ScBa2NbO6 (space group P4/mmm) by DFT (PBE) → E_f -3.07 eV atom⁻¹
Fe₃CoB₂ (space group Fmm2) by DFT (PBE) → magnetic moment 1.10 μ_B/atom